Computed values

r2SCAN gives rhombohedral Co8Fe3Ga4Sc (space group R-3m, no. 166) a bulk modulus of 181 GPa.

r2SCAN+rVV10 predicts that KTlS (space group P21/m) has a bulk modulus of 21 GPa.

r2SCAN+rVV10 gives hexagonal LiBrO4·3H2O (space group P6_3mc, no. 186) a bulk modulus of 27 GPa.

r2SCAN predicts that orthorhombic CoNi2Ta (space group Amm2, no. 38) has a bulk modulus of 231 GPa.

Experiment gives GeV3 (A15, Pm-3n) a bulk modulus of 176.7 GPa (4 K, adiabatic). r2SCAN gives A15 GeV3 (spin polarisation off) a bulk modulus of 198 GPa.

r2SCAN predicts that orthorhombic Ga2O5Sr2 (space group Ima2, no. 46) has a bulk modulus of 133 GPa.

r2SCAN gives orthorhombic Bi3MnRh (space group Cmmm, no. 65) a bulk modulus of 36 GPa.

r2SCAN+rVV10 gives orthorhombic Ba4MgN6Si2 (space group Fddd, no. 70) a bulk modulus of 85 GPa.

r2SCAN+rVV10 predicts that CuVSb2S6 (space group P1) has a bulk modulus of 32 GPa.

r2SCAN gives trigonal Mg2P2Sr (space group P-3m1, no. 164) a bulk modulus of 58 GPa.

r2SCAN+rVV10 gives ilmenite sodium metaantimonate a bulk modulus of 89 GPa.

r2SCAN gives tetragonal AlSb2Ti5 (space group I4/mcm, no. 140) a bulk modulus of 125 GPa.

r2SCAN predicts that rhombohedral Fe26Mn3 (space group R3m, no. 160) has a bulk modulus of 149 GPa.

r2SCAN predicts that Sr2PbO4 (space group Pbam) has a bulk modulus of 104 GPa.

r2SCAN predicts that monoclinic Ag2GaInSe2Te2 (space group C2, no. 5) has a bulk modulus of 47 GPa.

r2SCAN predicts that LiMgPO4 (space group Cmcm) has a bulk modulus of 118 GPa.

r2SCAN gives orthorhombic NiO4Ta (space group Cmmm, no. 65) a bulk modulus of 195 GPa.

r2SCAN gives Sc2S3 (space group C2/m) a bulk modulus of 61 GPa.

r2SCAN predicts that AgCu3V4O12 (space group Im-3) has a bulk modulus of 242 GPa.

r2SCAN+rVV10 predicts that hexagonal S2SnTa (space group P6_3/mmc, no. 194) has a bulk modulus of 84 GPa.

r2SCAN gives CaFe5As3 (space group P21/m) a bulk modulus of 104 GPa.

r2SCAN gives tetragonal AgCo2La2 (space group P4/mbm, no. 127) a bulk modulus of 49 GPa.

r2SCAN predicts that orthorhombic HfN4Sc3 (space group Cmmm, no. 65) has a bulk modulus of 230 GPa.

r2SCAN predicts that NiSbAs (space group Pmn21) has a bulk modulus of 109 GPa.

r2SCAN gives Au2RuSn (space group P4/mmm) a bulk modulus of 170 GPa.

r2SCAN gives SrP (space group P-62m) a bulk modulus of 48 GPa.

r2SCAN+rVV10 predicts that triclinic B4CaF2O6 (space group P-1, no. 2) has a bulk modulus of 28 GPa.

r2SCAN predicts that tetragonal BeCu2GeSe4 (space group I-4, no. 82) has a bulk modulus of 72 GPa.

r2SCAN gives hexagonal As4Sc5Te (space group P6_3/mmc, no. 194) a bulk modulus of 87 GPa.

r2SCAN gives high-temperature barium metasilicate a bulk modulus of 61 GPa.

r2SCAN gives GdBiO3 (space group Pnma) a bulk modulus of 115 GPa.

r2SCAN+rVV10 predicts that SnAs2S6 (space group R3) has a bulk modulus of 22 GPa.